crystal	symmetry	system	method	remark	result
A15 IrV3	-	-	GGA-PBEsol	-	electronic DOS in a window of about ±0.2 eV centered on the Fermi energy 0.676 states/eV per atom
CoFe3Pt2	No. 10	biaxially strained by -3.6% in the (010) plane	PET-OMat-S (machine-learned potential)	-	volume per atom 12.2 Å^3/atom
N4Rb2TiW	No. 82	biaxially strained by +1% in the (001) plane	HISS+SOC	-	me* 0.57 mₑ
Mo2ReS4Se2	No. 8	biaxially strained by +1.5% in the (001) plane	r2SCAN+D3(BJ)	-	unit cell dimension a 12.78 Å; cell parameter along the b axis 3.287 Å; c 9.677 Å; volumetric mass density 6.370 g/cc; average distance from each atom to its closest neighbor 2.413 Å; shortest Se–neighbor distance in the first coordination shell 2.520 Å
NaBiS2	R3m	-	PET-OMat-S (machine-learned potential)	-	bulk modulus K 39 GPa
K3RbCl8F4	I4/mmm	-	CAM-B3LYP	-	calculated minimum direct energy gap 7.438 eV
Al2Co3	No. 166	uniaxial [0001] strain of -0.8%	r²SCAN	-	unit cell dimension a 4.945 Å; c 18.03 Å; volumetric mass density 6.021 g/cc; average distance from each atom to its closest neighbor 2.452 Å; shortest Al–neighbor distance in the first coordination shell 2.445 Å; distance from Al to its farthest first-shell neighbor 2.599 Å
CaTlInPbI6	R3	-	r²SCAN	-	E_f -1.15 eV atom⁻¹
CO2V6	No. 162	-	PET-MAD-S 1.6 (machine-learned potential)	without LO-TO splitting	maximum zone-center phonon frequency (no LO-TO splitting) 738 cm⁻¹
CoPt6W	No. 69	-	PBEsol+DMFT	-	largest persistent d-electron local moment in the paramagnet 1.193 Bohr magnetons; maximum short-time (τ = 0) d-shell moment 1.744 Bohr magnetons; quasiparticle mass renormalisation 1.884
wolframite InO4Ta	-	-	r²SCAN	-	calculated electronic band gap 4.21 eV
δ-WN	P-6m2	+4.5% uniaxial strain along [0001], other dimensions held	LDA	-	electronic DOS in a window of about ±0.2 eV centered on the Fermi energy 0.538 states/eV per atom; ⟨vF⟩ 6.986 10⁵ m/s; strain energy per atom 41.81 meV per atom; uniaxial stress (tension positive) 30.56 GPa